{"formula": "monolayer α-In2Se3 (octahedral In down) on In(101)", "xc": "r2SCAN+rVV10", "vacuum-level shift ΔE_vac upon sheet adsorption [eV]": -0.119}
{"formula": "Pd9PtAl2 intermetallic", "sg": "P4/mmm", "xc": "r2SCAN meta-GGA", "principal EFG component V_zz at the Pt site [×10²¹ V/m²]": -6.32, "asymmetry parameter η of the Pt EFG tensor": 0.00}
{"formula": "Nb14FeIr", "sg": "P4/mmm", "xc": "r2SCAN+SOC", "MCA constant [MJ/m³]": 0.025, "magnetic anisotropy energy (MAE) [meV per magnetic atom]": 0.043}
{"formula": "stannite SnCdCu2S4", "sg": "I-42m", "case": "point defect Cu_Sn", "xc": "HSE06 hybrid DFT", "remark": "further charges may be stable", "(2-/-) CTL above the VBM [eV]": 0.71, "(2-/-) CTL below the CBM [eV]": 0.49}
{"formula": "BaMnUO6", "sg": "P312", "xc": "r2SCAN+SOC", "MCA constant [MJ/m³]": 0.41, "magnetic anisotropy energy (MAE) [meV per magnetic atom]": 0.37, "magnetic anisotropy field H_K [T]": 4.2, "dimensionless magnetic hardness (κ)": 2.93, "BH_max limit [kJ/m³]": 12}
{"formula": "KPO3NH3", "sg": "P21/c", "case": "at 300 K", "xc": "r2SCAN meta-GGA", "lattice thermal conductivity (k_L) [W/mK]": 1.8, "lattice contribution to thermal conductivity in the isotopically pure limit [W/mK]": 1.8, "polycrystalline lattice thermal conductivity (100 nm grain size) [W/mK]": 1.6, "mode-heat-capacity-weighted average anharmonic linewidth as a percentage of frequency": 2.7}
{"formula": "Y2Cr2Ni15 intermetallic", "sg": "R-3m", "xc": "r2SCAN meta-GGA", "N(E_F) [per eV per atom]": 0.97}
{"formula": "radium niobium vanadium oxide Ra4Nb3VO12", "sg": "Im-3m", "xc": "r2SCAN meta-GGA", "T_C [K]": 242, "mean-field transition temperature T_MF [K]": 304, "Weiss constant θ [K]": 304}
{"formula": "Al2Ir2Fe2ZrHf", "sg": "P-4m2", "xc": "r2SCAN meta-GGA", "principal EFG component V_zz at the Ir site [×10²¹ V/m²]": -0.85, "asymmetry parameter η of the Ir EFG tensor": 0.81}
{"formula": "cubic CsPbCl3(100)/tetragonal CaHI(001) heterojunction", "xc": "r2SCAN+rVV10 with HSE06 band edges", "remark": "this method missed its lab check", "band offset CBM(CsPbCl3) − CBM(CaHI) [eV]": -0.95}
{"formula": "half-Heusler BiCoZr", "case": "positive charge carriers (holes)", "xc": "HSE06+SOC", "maximum power factor divided by relaxation time at 300 K with a Seebeck coefficient magnitude of at least 100 μV/K [×10¹⁰ W/(m K² s)]": 9.1}
{"formula": "yttrium iron oxide Y2Fe2O7", "sg": "Fd-3m", "xc": "r2SCAN meta-GGA", "Weiss constant θ [K]": 57}
{"formula": "rubidium potassium gold arsenide Rb2KAu3As2", "sg": "R-3m", "xc": "r2SCAN+rVV10", "principal EFG component V_zz at the As site [×10²¹ V/m²]": -0.37, "magnitude of the As quadrupole coupling constant [MHz]": 2.76, "As NQR frequency ν_NQR (highest line) [MHz]": 1.38}
{"formula": "Ti(0001) on LaScO3(010) (orthorhombic perovskite structure)", "xc": "r2SCAN+rVV10", "remark": "this method failed a lab check: a work of adhesion's change between two substrates", "interface separation energy [J/m^2]": 2.11, "adhesion energy W_ad (capped at twice the metal's surface energy) [J/m^2]": 2.11, "Young's contact angle [deg]": 97}
{"formula": "Ta6C3N", "sg": "R3", "xc": "r2SCAN meta-GGA", "lowest plasmon energy ħω_pl [eV]": 19.96, "hyperbolic window width [eV]": 0.00}
{"formula": "Cu2Al2SeS3", "sg": "C2", "xc": "GW (G₀W₀@r2SCAN)", "calculated direct band gap [eV]": 3.03, "bandgap calculated with spin–orbit coupling (SOC) [eV]": 3.02, "calculated minimum direct band gap with spin-orbit coupling [eV]": 3.02}
{"formula": "rubidium manganese iridium oxide Rb2MnIr3O12", "sg": "R-3m", "xc": "r2SCAN meta-GGA", "principal EFG component V_zz at the Mn site [×10²¹ V/m²]": -0.01, "principal EFG component V_zz at the Ir site [×10²¹ V/m²]": -17.5}
{"formula": "calcium lanthanum antimonide CaLaSb", "sg": "I4/mmm", "xc": "r2SCAN+rVV10", "principal EFG component V_zz at the Ca site [×10²¹ V/m²]": 0.93, "asymmetry parameter η of the Ca EFG tensor": 0.90, "magnitude of the Ca quadrupole coupling constant [MHz]": 0.914, "Ca NQR frequency ν_NQR (highest line) [MHz]": 0.179, "principal EFG component V_zz at the La site [×10²¹ V/m²]": 1.16, "magnitude of the La quadrupole coupling constant [MHz]": 5.78}
{"formula": "lithium neptunium tin chloride LiNpSnCl6", "sg": "P-31c", "xc": "r2SCAN+rVV10 shifted to the HSE06 gap", "n(0)": 1.89, "clamped-ion dielectric permittivity ε(∞)": 3.56, "n at 589 nm": 1.94, "long-wavelength birefringence": 0.043, "birefringence (λ = 589 nm)": 0.052, "Abbe number": 25}
{"formula": "UAu2Al intermetallic", "sg": "Pnma", "xc": "r2SCAN meta-GGA", "principal EFG component V_zz at the Au site [×10²¹ V/m²]": -15.4, "asymmetry parameter η of the Au EFG tensor": 0.40, "magnitude of the Au quadrupole coupling constant [MHz]": 204, "Au NQR frequency ν_NQR (highest line) [MHz]": 105, "asymmetry parameter η of the Al EFG tensor": 0.37}
{"formula": "orthorhombic Ti2La2O7", "sg": "Cmc21", "case": "positive charge carriers (holes)", "xc": "HSE06+SOC", "thermopower at 900 K for a doping level of 1e+18 cm⁻³ [μV/K]": 823, "thermopower at 900 K for a doping level of 1e+19 cm⁻³ [μV/K]": 624, "thermopower at 900 K for a doping level of 1e+20 cm⁻³ [μV/K]": 426, "thermopower at 900 K for a doping level of 1e+21 cm⁻³ [μV/K]": 233}
{"formula": "nickel gold gallium oxide NiAu2GaO4", "sg": "P-3m1", "case": "197Au Mössbauer effect", "xc": "r2SCAN meta-GGA", "nuclear quadrupole splitting of Au [mm/s]": -1.99, "principal EFG component V_zz at the Au site [×10²¹ V/m²]": -18.8, "asymmetry parameter η of the Au EFG tensor": 0.05}
{"formula": "La2RhIr3Sn4", "sg": "P-4m2", "xc": "r2SCAN meta-GGA", "principal EFG component V_zz at the Rh site [×10²¹ V/m²]": -0.48}
{"formula": "V2BaTeO8", "sg": "P21/c", "case": "vanadium on the Te site, at the defect's most favorable μ limit", "xc": "r2SCAN with HSE06 band edges", "ΔH_f (E_F = E_VBM + E_g/2) [eV]": 0.92}
{"formula": "LiTaSeS", "sg": "P63mc", "xc": "r2SCAN shifted to the HSE06 gap", "direct absorption coefficient at 589 nm [per μm]": 13}
{"formula": "TeSe2", "sg": "R-3m", "case": "Te vacancy, in the growth that favours it most", "xc": "r2SCAN+rVV10 with HSE06 band edges", "remark": "further charges may be stable", "defect formation energy ΔH_D,q (q = +4, E_F = E_V) [eV]": 0.57}
{"formula": "zirconium iron phosphide Zr2Fe12P7", "sg": "P-6", "xc": "r2SCAN+SOC", "MCA constant [MJ/m³]": 0.052, "magnetic anisotropy energy (MAE) [meV per magnetic atom]": 0.0089}
{"formula": "MoWPuNaO8", "sg": "I-4", "xc": "r2SCAN meta-GGA", "atomic volume [Å³ per atom]": 13.2}
{"formula": "CaHfTi2O7", "sg": "P-1", "case": "Ti on Hf's site, site 2i at 0.5 0.76 0.97, in the growth that favours it most", "xc": "r2SCAN with HSE06 band edges", "ΔH_f (E_F = E_VBM + E_g/2) [eV]": 0.26}
{"formula": "stibnite Sb2S3", "sg": "Pnma", "xc": "HSE06+SOC", "S_c (undoped, 900 K) [μV/K]": 22}
{"formula": "Mo3Be/amorphous SiO2 interface", "xc": "r2SCAN meta-GGA", "remark": "a learned potential made the glass", "W_sep (unrelaxed) [J/m^2]": 1.721}
{"formula": "potassium calcium cerium bromide KCa2CeBr8", "sg": "P2/m", "xc": "r2SCAN+U shifted to the HSE06 gap", "n(0)": 1.65, "clamped-ion dielectric permittivity ε(∞)": 2.71, "n at 589 nm": 1.66, "long-wavelength birefringence": 0.025, "birefringence (λ = 589 nm)": 0.027, "Abbe number": 50}